{"formula": "Mn8Al7As", "sg": "Cmmm", "case": "middle pair", "xc": "HSE", "electronic DOS in a window of about ±0.4 eV centered on the Fermi energy [states/eV per atom]": 0.388, "spin polarisation of the electronic states near the Fermi level [%]": -43.50, "cell spin magnetic moment [μ_B]": 57.19, "largest on-site spin moment [μ_B]": 3.764}